First-principles data

Q: What does LDA+SOC give for Al2B2N3As in P-6m2, hexagonal?
A: The harmonic average of the effective mass of holes over crystal directions is 0.152 m0.

Q: What does DFT (r2SCAN) give for NaLi3H8N4 in C2, monoclinic (pressure: 4.5 GPa)?
A: The harmonic average of the effective mass of holes over crystal directions is 3.382 m0.

Task: estimate the vdW-DF-C09 result for tungsten molybdenum oxide (WMoO6) in Cmm2, orthorhombic (remark: doubtful).
Answer: harmonic average of the effective mass of holes over crystal directions 1.728 m0

Q: What does DFT (r2SCAN) give for manganese oxide (MnO) in R-3m, rhombohedral (ε_biax = -1.5% in the (0001) plane, all other strains zero)?
A: The harmonic average of the effective mass of holes over crystal directions is 0.817 m0 and the maximum local spin moment is 4.408 Bohr magnetons.
As measured, unstrained MnO (NaCl type, rhombohedrally distorted, R-3m) has an ordered moment of 4.7 μB (for Mn).